First-principles data

Calculations on an C atom in an interstitial site of the asymmetric 86° (8 -9 1 5)/(4 -3 -1 -15) GB in hcp Ru (ML-potential energy ranking 26 of 84 (1 = lowest energy), solute loading 0.97 atoms per nm²) with r²SCAN (remark: not checked against measurements) yield an E_seg relative to the most stable site in bulk Ru (negative if bound) of -0.93 eV.